Computed values

Formula, Symmetry, System, Theory, Remark, Result, measured
Se3SnTe2Zn4, "Cm, monoclinic", -, DD-r2SCANH, -, computed bandgap 1.97 eV, -
C3Ca3Se, "P-6m2, hexagonal", "[0001] axis strained by -2.25%, remaining dimensions unchanged", HSE06, -, ⟨dNN⟩ 2.111 angstrom; shortest Se nearest-neighbour distance 2.939 angstrom; d_max from Se to its first coordination shell 2.939 angstrom, -
Au4InSr, "F-43m, cubic", -, r2SCAN-L, -, density of electronic states g(E) within roughly 0.2 eV on either side of the Fermi level 0.574 states/eV per atom, -
AlGaPo4Sr, "I222, orthorhombic", -, LAK, doubtful: it includes the strain energy of another functional's geometry, ΔH_mix relative to SrAl2Po4 (I422) and SrGa2Po4 (I422) 1.781 meV per atom, -
Hf5In, "P4/mmm, tetragonal", -, PBEsol, -, "density of electronic states g(E) within roughly 0.2 eV on either side of the Fermi level 1.184 states/eV per atom; free-carrier plasma energy averaged over all directions 3.739 eV; ħω_p,ab 4.276 eV; ωp ∥ c 2.317 eV; direction-averaged ρλ 11.50 10⁻¹⁶ Ω m²; (ρλ)_ab 8.767 10⁻¹⁶ Ω m²", -
GeNbNi, "P4/nmm, tetragonal", -, OFR2, -, E_f -0.47 eV per atom, -
AsGa3PSb, "C2221, orthorhombic", -, PET-OMAD-S (machine-learned potential), -, E_f -0.26 eV per atom, -
As4Cu2Mg2Sr3, "P-3m1, trigonal", -, PET-OMat-S (machine-learned potential), -, E_f -0.86 eV per atom, -
Al2Se4Zn, "P-42m, tetragonal", -, r2SCAN, -, unit-cell parameter a 5.445 angstrom; c lattice constant 5.639 angstrom; density 4.322 g/cm3; ⟨dNN⟩ 2.416 angstrom, "Al2Se4Zn (I-4): density 4.37 g/cm³ (direct experimental density, not x-ray)"
Be4GaIr, "F-43m, cubic", -, LDA, doubtful, conduction-band effective mass 0.43 m_0, -
CHf3N3Ti, "Pmm2, orthorhombic", -, PET-OMAD-S (machine-learned potential), without LO-TO splitting, highest optical phonon frequency at Γ 659 cm⁻¹, -
AlAuPd2, "P4/mmm, tetragonal", -, PET-OMAD-S (machine-learned potential), -, atomic volume 14.8 Å^3/atom, -
B2FeMn, "Imm2, orthorhombic", -, PBEsol, without LO-TO splitting, highest optical phonon frequency at Γ 890 cm⁻¹, -
Zn2AlNO2, Cmc21, -, MS1, -, conduction-band effective mass 0.27 m_0, -
MgTe, "F-43m, cubic", -2% [110] uniaxial strain, r2SCAN, without LO-TO splitting, highest optical phonon frequency at Γ 243 cm⁻¹, "unstrained MgTe (phase not stated): zone-centre TO phonon 235 cm⁻¹ (300 K, Raman spectroscopy)"
NbSi2Ta2, "P4/mbm, tetragonal", -, PET-OMAD-S (machine-learned potential), -, bulk modulus K 193 GPa, -
BiHf2SbSc2, "I4mm, tetragonal", -, r2SCAN, -, E_f -0.61 eV per atom, -
BeCdS3Zn, "Cm, monoclinic", -, PBEsol, -, atomic volume 19.1 Å^3/atom, -
AsGa2InP2, "I-4m2, tetragonal", -, PBEsol, -, transverse sound velocity vt of the polycrystalline aggregate 2.947 km/s; Debye characteristic temperature from elastic data 344.7 K, -
Br6ScSnTl, "P312, trigonal", -1.5% [1-100] uniaxial strain, r2SCAN, -, mean transverse normal strain 0.704 %, -
Ag4Ru, "R-3m, rhombohedral", -, rMS-RPBEl, -, density of electronic states g(E) within roughly 0.2 eV on either side of the Fermi level 0.560 states/eV per atom; spin polarisation of the electronic states near the Fermi level -21.09 %; maximum site-projected spin moment 1.166 μ_B, -
GeHfTa, "Fmmm, orthorhombic", -, mBEEF, -, atomic volume 17.3 Å^3/atom, -
CuInTiZn, "F-43m, cubic", -, r2SCAN, -, atomic volume 15.7 Å^3/atom, -
GeIKO6, "P312, trigonal", -, HSE06, -, lowest optical phonon frequency at Γ (imaginary shown as negative) 101.8 cm⁻¹, -
Al9HfTa2, "Fmmm, orthorhombic", -, PBEsol, -, density of electronic states g(E) within roughly 0.4 eV on either side of the Fermi level 0.242 states/eV per atom; polycrystalline shear modulus in the Voigt-Reuss-Hill approximation 102.8 GPa; Hill Young's modulus EH 243.8 GPa; νH 0.186; longitudinal wave velocity of the polycrystalline aggregate 6.272 km/s; transverse sound velocity vt of the polycrystalline aggregate 3.894 km/s, -
Al6AsP2Sb3, "P3m1, trigonal", -, HSE06, -, computed bandgap 1.00 eV, -
NaO, "P-6m2, hexagonal", -, HSE06, -, density 2.551 g/cm3; ⟨dNN⟩ 1.957 angstrom; unit-cell parameter a 3.666 angstrom; c lattice constant 4.362 angstrom; ⟨d⟩ from the Na site to its 6 NNs 2.399 angstrom, NaO (P-62m): density 2.61 g/cm³
Ni2RuW, "I4/mmm, tetragonal", -, PBEsol+DMFT, -, largest local d moment surviving at long times in the paramagnet 0.138 μ_B; maximum instantaneous local moment of a d shell 1.499 μ_B; mass enhancement m*/m 1.293, -
SbTiY, "P4/nmm, tetragonal", -, HSE06, -, E_f -0.89 eV per atom, -
Cs2S4SrZn2, "C2/m, monoclinic", -, optB88-vdW, doubtful, hole effective mass mh* harmonically averaged over directions 0.891 m_0, -
Zn2HfSnO6, R3, -, MACE-MPA-0 (machine-learned potential), -, polycrystalline shear modulus in the Voigt-Reuss-Hill approximation 33.73 GPa; Hill Young's modulus EH 94.24 GPa; ω_max(Γ) of the simulation cell 625.2 cm⁻¹; ΔH_mix relative to ZnSnO3 (R-3) and ZnHfO3 (R-3) 28.36 meV per atom; νH 0.397; longitudinal wave velocity of the polycrystalline aggregate 5.200 km/s, -
CdPbSb4Sn2, "I-4, tetragonal", -0.8% (001) biaxial strain, PBEsol, without LO-TO splitting, highest optical phonon frequency at Γ 167 cm⁻¹, -